compound  case  method  remark  transition level above valence band of amorphous In3GaZn2O8 (+1/0) [eV]
substitutional Sn on an In site with added H near the amorphous Al$_{2}$O$_{3}$/amorphous In$_{3}$GaZn$_{2}$O$_{8}$ interface  0.0 Å into the a-Al$_{2}$O$_{3}$ from interface 1  HISS  one site in one model; a metastable level in HSE06; the glass itself may hold the carrier; the same calculation in HSE06 missed its lab check  2.93
interstitial O near the interface of amorphous HfO2 on amorphous In3GaZn2O8  5.9 Å into the amorphous HfO2 from interface 1, bonded to 2 Hf + 1 O at charge +2, bonded to 3 Hf at charge -2  DFT-r2SCAN  one site in one model; one charge is only metastable; the same calculation in HSE06 missed its lab check  -2.19